Simulation summary

Q: What does r²SCAN give for Co$_{3}$IrSc$_{4}$ (Pmmm)?
A: The mean Bader basin volume (Sc) is 10.4 Å³, the mean Bader basin volume (Co) is 19.8 Å³ and the mean Bader basin volume (Ir) is 25.4 Å³.

Task: estimate the r2SCAN+U result for MnTaMoO6 (P42nm).
Answer: mean Bader charge (Mn) 1.63 e, mean Bader charge (Ta) 3.03 e, mean Bader charge (Mo) 2.67 e and mean Bader charge (O) -1.22 e